orthorhombic Ga1 In4 N6 Y1 (No. 26) / r2SCAN / density 6.41 g/cm3 / formation energy with respect to competing phases 66 meV/atom / cohesive energy 4.21 eV/atom